RbP (P2₁2₁2₁), temperature: 300 | Boltzmann equation in PET-MAD, on a structure that the potential relaxed and DFT didn't | share of the lattice thermal conductivity that is tunnelling between modes at 300 K by the Boltzmann equation in a learned potential 26 % | share of the heat-carrying phonons' scattering that is by four-phonon collisions at 300 K by the Boltzmann equation in a learned potential 15 % | free path beyond which half of the heat is carried at 300 K by the Boltzmann equation in a learned potential 2.7 nm
ZrAs₂ (Pnma) | r2SCAN+rVV10 | density 7.01 g/cm³ | energy above competing phases -92 meV/atom | cohesive energy 5.03 eV/atom | states at Fermi level 0.12 per eV per atom